First-principles data

slab model of the orthorhombic Pca21 HfO2 (111) surface (free-standing, 5 cation layers), polar axis c, with 1 × (O²⁻ added on the positive face and O²⁻ taken off on the negative face) per 45 Å² cell by one-shot HSE06 on r²SCAN+rVV10 orbitals and geometries (remark: this method missed its lab check; the k-mesh can miss a band edge) → ionisation energy (from the bulk band edge, polarization's positive face) 7.61 eV, ionisation energy (from the bulk band edge, polarization's negative face) 6.76 eV